We ran PET-MAD-S 1.6 (machine-learned potential) on Ba2Pt4AsP (F222) and found that its mixing energy relative to BaPt2P and BaPt2As in the I41/amd structure is -6.061 meV atom⁻¹.